Simulation summary

Crystal, System, Theory, Average length of the stretching bonds [angstrom]
"SiO₂(101) (α-cristobalite, 4.9 single silanols/nm²)", "band of the Hf-O stretch of O bonded to C and Hf (mixed with the O-C stretch of CH3 bonded to O; 2 modes per cell) at the reacting site before the step O-Hf(OMe)3* → O-HfH(OMe)2* + H2C=O (earlier: Hf(OMe)4 monomer binds at O-H and loses OMe as MeOH), 1.6 nm² cell", rev-vdW-DF2, 1.963